Crystal, System, Method, Remark, ¹⁷O quadrupole coupling C_Q (eQV_zz/h) [MHz], Quadrupolar asymmetry parameter η_Q
low-density amorphous InGaZnO4 (5.53 g/cm³), "O atom (bonded to 2 In and 1 Ga at 1.86 to 2.10 Å) (the lower in coupling of 2 such), defect-free, quenched sample 7", DFT (r2SCAN), such values missed their lab check; a learned potential made the glass, 4.69, 0.39